Calculated properties

Task: estimate the PBEsol result for the band of the antisymmetric C-H stretch of CH3 bonded to Si (4 modes per cell) at the reacting site before the step O-H* + SiMe3(NMe2) → O-SiMe3* + HNMe2 on α-cristobalite SiO₂(101) with a trimethylsiloxy grafting density of 2.4 nm⁻² and 2.4 OH groups per nm² (1.6 nm² cell) (remark: not checked against measurements; one of several forms of this termination).
Answer: out-of-plane IR intensity per cell 3.6 km/mol